Calculated properties

Calculations on Zr5In (Cmmm) with r2SCAN yield a mean atomic volume of 23 A^3/atom.